DFT results

stannite Cu₂HgSiTe₄ [I4̄2m, #121] by r2SCAN -> volume 28.0 Å³ per atom
KAgSiF₆ [P312, #149] by MVS -> mean electron mass 0.71 electron masses
NbTaRuC [P6̄m2, #187] by HSEsol -> calculated band gap 0.00 eV
Al₄BAs₃P₂ [R3m, #160] by N12 (remark: doubtful: it includes the strain energy of another functional's geometry) -> energy of formation -0.23 eV per atom
Ba₂HfS₂Te₂ [I4/mmm, #139] by PET-OMat-S (machine-learned potential) -> bulk modulus 43 GPa
RbCsZn₂As₂ [P3̄m1, #164] by TASK -> mean electron mass 0.11 electron masses
NiPt2Fe [P4/mmm] by PBEsol (remark: doubtful: the cell and its end members may not have kept one structure) -> energy of mixing from Ni3Fe and Pt3Fe in the Pm-3m structure -44.00 meV/atom
TiMoCu [P4/nmm, #129], +1.5% isotropic strain within the (100) plane by PBEsol -> resistivity at 300 K 13.0 μΩ cm
MgCdHg₂Se₄ [P3m1, #156] by PET-OMAD-S+D3(BJ) (machine-learned potential) (remark: without LO-TO splitting) -> top optical phonon 291 cm⁻¹
Cs3SO4F [P-43m] by PBEsol -> bulk modulus 27 GPa
Ag₄Sn [C2/m, #12] by r2SCAN -> density of states within about 0.2 eV of the Fermi level 0.254 states/eV per atom, Drude plasma energy (mean over directions) 6.659 eV, resistivity times mean free path, ρλ (mean over directions) 12.63 10⁻¹⁶ Ω m²
ordered In₀.₂₅Ga₀.₅Al₀.₂₅ [Pmmm, #47] by r2SCAN+SOC (remark: doubtful: it includes the strain energy of another functional's geometry) -> energy of formation 0.08 eV per atom
Mo₂Ru₂CoIrSi₆ [Fmm2, #42] by PET-OMat-S (machine-learned potential) -> transverse speed of sound in a polycrystal 2.930 km/s, elastic Debye temperature 394.9 K
WNi₄ [R3̄m, #166] by r2SCAN -> spin polarisation near the Fermi level -56.55 %, largest spin moment on one atom 0.796 μB
NbFeCoSi [F4̄3m, #216] by PBEsol+SOC -> net moment 0.49 μB per atom
Na₂SnMg₂Te₄ [C2/m, #12] by HSE06 -> calculated smallest direct gap 1.582 eV
TaV₂MoO₆ [R3, #146], at a pressure of 7.5 GPa by PBEsol (remark: doubtful: it relaxed to a cell whose proportions differ from the given one's by over 8%; without LO-TO splitting) -> top optical phonon 692 cm⁻¹
ZrTi₃C₂S₂ [P3m1, #156] by SevenNet-0 (machine-learned potential) -> elastic constant C44 103.0 GPa, Poisson's ratio (Hill average) 0.289, longitudinal speed of sound in a polycrystal 7.512 km/s, transverse speed of sound in a polycrystal 4.093 km/s, elastic Debye temperature 573.8 K
HfZr₅Al₃N₃ [Cm, #8] by PET-OMat-S (machine-learned potential) (remark: without LO-TO splitting) -> top optical phonon 511 cm⁻¹
La₅YAu₄In₂ [I4mm, #107], at the lattice parameters of La₅YAu₄Ag₂ by HSE06 -> calculated band gap 0.00 eV
Ta₂V₂CN [P3̄m1, #164] by r2SCAN -> energy of formation -0.81 eV per atom
ZrTiS4 [P-3m1], -2.25% biaxial strain in the (0001) plane, other dimensions held by r2SCAN+D3(BJ) -> energy relative to the unstrained cell 13.04 meV/atom, mean in-plane stress, positive in tension -4.410 GPa
Mg₄PtCuGe₂ [P6̄m2, #187] by HSE06 -> energy of formation -0.33 eV per atom
Ni₂CuAl [Pmmm, #47] by LDA -> volume 10.8 Å³ per atom